rock-salt TaC, vacancy-mediated Cu diffusion on the Ta sublattice, path: the lowest for long-range travel / RPBE (remark: a rival form or path lies close; not checked against measurements) / lowest principal value of the migration dipole tensor, P$_{saddle}$ − ⟨P$_{ground}$⟩ with the ground state averaged over its orientations (positive when it dilates the lattice): 5.5 eV / middle principal value of the elastic dipole difference between the transition state and the orientational average of the ground state, positive for expansion: 12.2 eV / highest principal value of the activation elastic dipole tensor (saddle point minus orientation-averaged ground state, positive for expansion): 26.9 eV